| compound | case | method | remark | result |
|---|---|---|---|---|
| amorphous-phase InGaZnO₄ | O atom (neighbours Ga at 1.94 Å (which has 5 O), Zn at 2.14 Å (5 O), In at 2.17 Å (5 O), In at 2.49 Å (3 O); 3.24 Å from the defect) at an O vacancy with one H 2.7 Å away (charge 0; as H on metal; the missing O was bonded to 1 In, 1 Ga and 1 Zn; the metals nearest to the vacant site are In at 2.0 Å, Zn at 2.1 Å, Zn at 2.3 Å, Zn at 3.1 Å and In at 3.2 Å) | HSE06 on r2SCAN geometries | a learned potential made the glass; the structure isn't a minimum in HSE06; it may ionize in a larger cell; this form is never the stable one in HSE06 | net s spin on the atom (in its PAW sphere) 0.005 electrons; net p spin on the atom (in its PAW sphere) 0.032 electrons |
| a-InGaZnO (In:Ga:Zn = 1:3:6) | O atom (neighbours Zn at 2.00 Å (which has 4 O), Zn at 2.04 Å (5 O), In at 2.28 Å (5 O), Zn at 2.37 Å (4 O), In at 2.53 Å (5 O); 2.25 Å from the defect) at an O vacancy with one H 2.8 Å away (charge 0; as H on metal; the missing O was bonded to 2 In, 1 Ga and 1 Zn; the metals nearest to the vacant site are In at 1.2 Å, Zn at 1.9 Å, Ga at 2.5 Å, In at 3.2 Å and Zn at 3.4 Å) | HSE06 on r2SCAN geometries | a learned potential made the glass; it may ionize in a larger cell; this form is never the stable one in HSE06 | net s spin on the atom (in its PAW sphere) 0.015 electrons; net p spin on the atom (in its PAW sphere) 0.071 electrons |
| In-Ga-O in the amorphous phase (In:Ga at. ratio 1:2) | In atom (neighbours O at 2.09, 2.14, 2.14, 2.17 and 2.26 Å; nearest metal Ga at 3.07 Å; 6.3 Å from the defect) at an O vacancy holding one H (charge 0; as H on metal; the missing O was bonded to 2 In and 2 Ga; nearest metals Ga at 1.8 Å, In at 2.0 Å, In at 2.3 Å, Ga at 2.5 Å and Ga at 3.7 Å) | r²SCAN | a learned potential made the glass; it may ionize in a larger cell; this form is never the stable one in HSE06 | net s spin on the atom (in its PAW sphere) 0.002 electrons; net p spin on the atom (in its PAW sphere) 0.000 electrons; net d spin on the atom (in its PAW sphere) 0.000 electrons |
| a-InGaZnO (In:Ga:Zn = 1:4:1) | In atom (neighbours O at 2.05, 2.06, 2.06, 2.27 and 2.57 Å; H at 2.20 Å; nearest metal Ga at 3.18 Å; 2.2 Å from the defect) at an O vacancy holding one H (charge 0; as H on metal; the missing O was bonded to 1 In and 2 Ga; nearest metals Ga at 1.7 Å, Ga at 1.9 Å, In at 2.4 Å, Ga at 3.4 Å and Zn at 3.5 Å) | r²SCAN | a learned potential made the glass; it may ionize in a larger cell; this form is never the stable one in HSE06 | net s spin on the atom (in its PAW sphere) 0.009 electrons; net p spin on the atom (in its PAW sphere) 0.009 electrons; net d spin on the atom (in its PAW sphere) 0.003 electrons |